Task: estimate the r2SCAN result for omega-phase Ti.
Answer: mean Fermi speed 2.250 10⁵ m/s

Q: What does r2SCAN give for tetragonal AuGaO2 (P4mm, no. 99)?
A: The mean Fermi speed is 2.199 10⁵ m/s.

Q: What does LDA give for CuAlO2 (P4/mmm)?
A: The mean Fermi speed is 1.817 10⁵ m/s.

Q: What does LDA give for CuPt (P4/mmm)?
A: The mean Fermi speed is 4.016 10⁵ m/s.

Task: estimate the LDA result for Se (Pm-3m) (+2.4% biaxial strain in the (001) plane) (remark: doubtful).
Answer: mean Fermi speed 15.23 10⁵ m/s

Task: estimate the PBE result for CeS (Fm-3m) (on the lattice of LaS).
Answer: mean Fermi speed 0.996 10⁵ m/s and largest on-site spin moment 0.808 Bohr magnetons
Experimentally, unstrained CeS (cubic, Fm-3m) has an ordered moment of 0.57 μB (for Ce, 4.2 K).

Q: What does rSCAN give for cubic ordered Si0.5Sn0.5 (Pm-3m, no. 221)?
A: The mean Fermi speed is 14.38 10⁵ m/s.

Q: What does PBEsol give for cubic PtBi (Pm-3m, no. 221) (remark: doubtful)?
A: The mean Fermi speed is 9.834 10⁵ m/s.

Q: What does LDA give for hexagonal ordered Hf0.5Zr0.5N (P-6m2, no. 187) (+0.8% equibiaxial strain in (0001)) (remark: doubtful)?
A: The mean Fermi speed is 4.620 10⁵ m/s.

Task: estimate the PBE result for hexagonal ZrP2 (P6/mmm, no. 191) (remark: doubtful).
Answer: mean Fermi speed 6.573 10⁵ m/s

Q: What does PBE give for cubic Mg2TlAl (F-43m, no. 216) (fixed Mg2TlIn cell) (remark: doubtful)?
A: The mean Fermi speed is 9.228 10⁵ m/s.

Task: estimate the PBE result for cubic MoZn3 (Pm-3m, no. 221) (fixed TiZn3 cell) (remark: doubtful).
Answer: mean Fermi speed 4.258 10⁵ m/s

Q: What does PBEsol give for L12 PtFe3 (Pm-3m) (remark: doubtful)?
A: The mean Fermi speed is 2.997 10⁵ m/s.

Task: estimate the LDA result for tetragonal ordered NiSi0.5Ge0.5 (P4/mmm, no. 123) (remark: doubtful).
Answer: mean Fermi speed 5.783 10⁵ m/s

Task: estimate the optB88-vdW result for cubic HfSi (Fm-3m, no. 225) (remark: doubtful).
Answer: mean Fermi speed 4.232 10⁵ m/s

Q: What does r2SCAN+D3(BJ)-ATM give for CuGaO2 (I4mm) (at 12 GPa)?
A: The mean Fermi speed is 5.588 10⁵ m/s.

Q: What does PBEsol give for Au (Im-3m)?
A: The mean Fermi speed is 14.06 10⁵ m/s and the E − E_fcc is 25.43 meV per atom.

Task: estimate the PBEsol result for AuCu I (remark: doubtful).
Answer: mean Fermi speed 9.470 10⁵ m/s

Q: What does PBEsol give for rhombohedral AgSbSe2 (R-3m, no. 166)?
A: The mean Fermi speed is 4.952 10⁵ m/s.

Q: What does PBE give for rhombohedral AgGaOTe (R3m, no. 160) (remark: doubtful)?
A: The mean Fermi speed is 6.524 10⁵ m/s.

Task: estimate the vdW-DF2 result for L11 NiCu (R-3m, no. 166).
Answer: mean Fermi speed 3.327 10⁵ m/s and largest on-site spin moment 0.206 Bohr magnetons

Q: What does LDA give for rhombohedral GaBAsSb (R3m, no. 160)?
A: The mean Fermi speed is 9.618 10⁵ m/s, the single-crystal elastic constant C11 is 149.2 GPa, the single-crystal elastic constant C12 is 61.79 GPa, the single-crystal elastic constant C13 is 29.78 GPa, the single-crystal elastic constant C33 is 104.3 GPa and the single-crystal elastic constant C44 is -5.48 GPa.

Task: estimate the AM05 result for cubic MgAu3 (Pm-3m, no. 221) (remark: doubtful).
Answer: mean Fermi speed 11.12 10⁵ m/s

Q: What does rev-vdW-DF2 give for ScBN2 (P-6m2)?
A: The mean Fermi speed is 2.081 10⁵ m/s.